Simulation summary

When atomic I adsorbed on Si-terminated tetragonal MoSi$_2$(112) precovered with 2.4 (CH$_3$)$_3$CN per nm² (supercell area of 1.65 nm²) is calculated with rev-vdW-DF2, the Bader charge on the adsorbate (net) is -0.44 e, the change in surface work function after adsorption is 0.29 eV and the wavenumber of the stiffest harmonic adsorbate mode is 97 cm^-1.

We ran DD-r²SCAN on Sr on Zr's site next to interstitial F in monoclinic ZrO2 [P21/c] (in its lowest form at each charge) (remark: not checked against measurements) and found that its defect relaxation volume in charge state -3 at E$_F$ = E$_{VBM}$ is 19.1 Å³, its relaxation volume of the defect with charge -3, electron chemical potential at the CBM is 18.1 Å³, its change in formation energy per unit tensile biaxial strain in the (001) plane for charge state -3 with the Fermi level at the valence band maximum is -262 meV/% and its dE^f/dε under [100] uniaxial tension, charge state -3, E$_F$ = E$_V$ is -168 meV/%.

When the band of the O-H stretch of hydrogen-bonded OH bonded to Si (3 modes per cell) at the reacting site after the step O-H* + HfCl4 → O-HfCl3* + HCl on α-quartz SiO$_2$(0001) with 9.7 geminal silanols per nm² (1.4 nm² surface cell) is calculated with rev-vdW-DF2 (remark: such values missed their lab check in r2SCAN+rVV10; the product may have lower forms), the mean harmonic wavenumber weighted by IR intensity is 3188 cm^-1.

We ran HSE06 on interstitial H near the interface of nitrided SiO2 on Si(110) (5.1 Å into the amorphous SiO2 from interface 2, bonded to 1 O at charge +1, bonded to 1 Si at charge -1) (remark: one site in one model; one charge is only metastable; its depth differs with its charge; this method missed its lab check) and found that its thermodynamic transition level ε(+1/0) relative to the Si valence band maximum is 1.73 eV, its E$_{CBM}$(Si) − ε(+1/0) is -0.61 eV, its thermodynamic transition level ε(+1/0) relative to the valence band maximum of amorphous SiO$_2$ is 5.30 eV, its E$_c$ − E(+1/0), amorphous SiO$_2$ is 2.17 eV, its thermodynamic transition level ε(0/-1) relative to the Si valence band maximum is -0.17 eV and its E$_{CBM}$(Si) − ε(0/-1) is 1.29 eV.

When F on O's site next to Zr on Hf's site in HfO2 [Pca21] (charge 0, spin 1/2, on the O site with 3 Hf at a mean 2.10 Å, about C1 symmetry, nucleus: O with 2 Hf at 2.01 to 2.09 Å and 1 Zr at 2.20 Å, 2.2 Å from the atom with the most spin) is calculated with DD-PBE0 on HSE06 geometries (remark: the electron may be partly the host's own), the isotropic ¹⁷O HFCC is -4.14 MHz, the axial component of the ¹⁷O hyperfine tensor, (A∥ − A$_{iso}$)/2 is -4.52 MHz, the e²qQ/h for ¹⁷O is 1.85 MHz and the spin-up minus spin-down electron count in the atom's Voronoi cell is 0.059 electrons.

When the reaction CH2CH(CH3)2* → H* + CH2C(CH3)2(g) (β-hydride elimination; the group's β H atom goes to a surface Ge atom that is two bonds from its site) at the two atoms of one dimer (Ge-CH2CH(CH3)2 and Ge-H) on Si(001)-2×1 slab with Ge as its top layer and no other adsorbates (cell area 2.36 nm²) is calculated with RPBE//r²SCAN+rVV10 (remark: not checked against measurements; a state with two lone dangling bonds may have a lower, spin-polarized form), the reaction energy to the separated products is 1.09 eV, the reaction energy excluding product desorption is 0.94 eV and the volatile by-product desorption energy is 0.15 eV.

When the band of the antisymmetric Hf-Cl stretch of Cl bonded to Hf and Ti (one mode per cell) at the reacting site after the step HfCl4 → HfCl3* + Cl* on bare TiN(100) (1.2 nm² cell) is calculated with rev-vdW-DF2 (remark: not checked against measurements; the product may have lower forms), the infrared band strength per cell for out-of-plane polarisation is 0.2 km/mol.

When the Ti-O pair ($\mathrm{Ti_{Si}}$–$\mathrm{O_{i}}$) in 4H-silicon carbide (4H polytype, charge -1, spin 1/2, on the quasi-cubic site of Si, about Cs symmetry, nucleus: O with 1 C at 1.40 Å, 1 Si at 1.62 Å and 1 Ti at 1.95 Å, part of the defect, 1.95 Å from the atom with the most spin) is calculated with PBEsol on HSE06 geometries (remark: this charge is never the stable one; sensitive to the k-mesh), the isotropic ¹⁷O HFCC is -20.1 MHz, the axial component of the ¹⁷O hyperfine tensor, (A∥ − A$_{iso}$)/2 is -0.50 MHz, the e²qQ/h for ¹⁷O is -6.74 MHz and the spin-up minus spin-down electron count in the atom's Voronoi cell is 0.006 electrons.

We ran DD-PBE0 on HSE06 geometries on the C-Ti pair (CO–TiHf) in HZO [#7] (polar orthorhombic phase, Hf and Zr in alternate (001) planes, charge +1, spin 1/2, on the O site with 2 Hf and 1 Zr at a mean 2.11 Å, about C1 symmetry, nucleus: Zr with 6 O at 2.03 to 2.28 Å and 1 C at 2.59 Å, 2.59 Å from the atom with the most spin) (remark: not checked against measurements; this charge is never the stable one) and found that its ⁹¹Zr nuclear quadrupole coupling constant (NQCC) is -52.5 MHz.

We ran TASK on r²SCAN+rVV10 geometries on fluorine-doped 2H-WSe$_2$ (P63/mmc) at a doping level of 3.2×10²⁰ atoms/cm³ (1% Se-site substitution) (bulk van der Waals crystal, ordered neutral dopants, lattice fixed at undoped-host r2SCAN+rVV10 values, m (Cs) site, without spin-orbit coupling) (remark: not checked against measurements; another form is close in energy, and other methods may prefer it; other states lie between the host-like edges) and found that its calculated Δ(E$_C$ − E$_V$) on doping for the host-like band edges is 0.003 eV.

When H(ads) on Ir(211) predosed with Si to 3.7 atoms per nm² (supercell area of 1.09 nm²) is calculated with RPBE//rev-vdW-DF2 (remark: the same calculation in rev-vdW-DF2 missed its lab check on clean surfaces), the formation energy w.r.t. H$_2$ gas is -0.58 eV and the change in E$_{ads}$ with respect to the pristine surface (positive = less strongly bound) is 0.07 eV.

When N at the Σ7 (321)[-111] symmetric tilt grain boundary in bcc W (1.06 solute atoms per nm²) is calculated with r²SCAN (remark: this method missed its lab check), the impurity segregation energy at its preferred segregation site, relative to its preferred site in bulk tungsten (negative if bound) is -2.30 eV.